Calculated properties

## orthorhombic Cl4SSe3Y4 [Fmm2, #42]
LDA results
remark: doubtful: it includes the strain energy of another functional's geometry
ΔH_mix relative to YSCl (Pmmn) and YSeCl (Pmmn): 3.102 meV/atom